Simulation summary

## cubic rhodium silicide RhSi (P2_13, cubic), Rh_i, non-split, open-site interstitial, lowest E_f of those found
PBEsol + dilute-defect thermodynamics results
remark: not checked against measurements
Arrhenius formation energy at 300 °C at exact stoichiometry: 4.26 eV
effective formation energy at 300 °C with 0.2 at.% excess Rh: 3.27 eV
effective formation energy at 300 °C with 0.2 at.% excess Si: 5.58 eV

## orthorhombic Al6Re intermetallic (Cmcm, orthorhombic), Al_i, near-⟨1-12⟩ Al-Al split interstitial on the Al site
RPBE + dilute-defect thermodynamics results
remark: not checked against measurements
Arrhenius formation energy at 300 °C at exact stoichiometry: 1.39 eV
effective formation energy at 300 °C with 0.2 at.% excess Al: 1.22 eV
effective formation energy at 300 °C with 0.2 at.% excess Re: 1.65 eV